Simulation summary

When F on O's site next to Si on Hf's site in HfSiO4 (space group I41/amd) (charge 0, spin 1/2, about C1 symmetry, nucleus: F with 1 Si at 1.62 Å and 1 Hf at 2.43 Å, part of the defect, 2.78 Å from the atom with the most spin) is calculated with PBEsol on HSE06 geometries (remark: in a test radical the isotropic part was over 25% off the all-electron value), the isotropic ¹⁹F hyperfine coupling constant is 241 MHz and the ¹⁹F axial hyperfine parameter (A∥ − a_iso)/2 is 19.6 MHz. When a pair made of a substitutional F impurity at the O site and a substitutional F impurity at the O site in rutile TiO2 (charge +1, spin 1/2, about C1 symmetry, nucleus: F with 3 Ti at 2.12 to 2.14 Å, part of the defect, 6.78 Å from the atom with the most spin) is calculated with HSE06 hybrid DFT (remark: this charge is never the stable one; in a test radical the isotropic part was over 25% off the all-electron value), the isotropic ¹⁹F hyperfine coupling constant is -0.01 MHz and the ¹⁹F axial hyperfine parameter (A∥ − a_iso)/2 is 0.25 MHz.